Calculated properties

With DD-RSH-CAM, we obtain for I on As's site in luzonite Ga3AlAs4 (P-43m) (an ordered alloy) a d_NN(I–Al) at q = 0 of 2.71 Å and a displacement of I from the lattice site in charge state 0 of 0.14 Å.